CrO (space group No. 131), -0.8% biaxial strain in the (001) plane
functional: DFT (PBEsol)
conduction-band effective mass: 0.57 m0

AgAuIn2Te4 (space group I-42m)
functional: TASK
remark: doubtful: the gap is so narrow that the bands may be inverted
conduction-band effective mass: 0.04 m0